DFT results

hafnium zinc oxide (HfZnO3) (space group R32) by DFT-PBEsol → energy of formation -2.69 eV per atom
zirconium iron boride (Zr2FeB2) (space group P4/mbm) by DFT-PBE → energy of formation -0.61 eV per atom